Crystal & System & Functional & Remark & Result \\
\hline
inward diffusion of F at the Ir(111) surface & the most weakly bound atom of an adsorbed layer of 10.3 F atoms/nm² (6 per cell), with the others left on the surface, from its most stable site on the surface to that 2.15 to 4.3 Å deep & RPBE on rescaled rev-vdW-DF2 geometries & not checked against measurements; the saddle leads to a state with a displaced host atom & overall energy barrier without zero-point correction 6.12 eV \\
outward diffusion of B at the Si-terminated ZrSi2(021) surface & axes c < a < b, 1.6 B atoms/nm², from its most stable site 2.58 to 5.16 Å deep to that up to 2.58 Å deep & BEEF-vdW on rescaled rev-vdW-DF2 geometries & not checked against measurements; metastable, as a structure with a displaced host atom lies lower; the saddle leads to a state with a displaced host atom & overall energy barrier without zero-point correction 0.67 eV \\
surface-fluorinated β-Ga$_2$O$_3$(010), 11.6 F nm⁻² & ligand transfer F* + PCl3 → Cl* + PFCl2, which hands Cl to a top Ga atom (originally bonded to 3 F and 2 O), 1.37 nm² cell & RPBE//r2SCAN+rVV10 & r2SCAN+rVV10 missed its lab check on barriers; a more strongly bound state lies off this path; the surface is metastable, as it has a lower form & effective barrier including desorption, defined as the largest rise from any state to a later state 1.06 eV \\
F ingress at the Si-terminated (011) face of PtSi & axes b < a < c, the most weakly bound atom of an adsorbed layer of 10.1 F atoms/nm² (8 per cell), with the others left on the surface, from its most stable site on the surface to that up to 2.37 Å deep & rev-vdW-DF2 & not checked against measurements; the layer reconstructs the surface, and other reconstructions may be lower; metastable, as a structure with a displaced host atom lies lower; the saddle leads to a state with a displaced host atom; the saddle leads to a state with another adatom moved & overall energy barrier without zero-point correction 3.05 eV; ZPE-corrected barrier minus uncorrected barrier -0.01 eV; rate prefactor ν at 300 °C 2.5e+12 s⁻¹ \\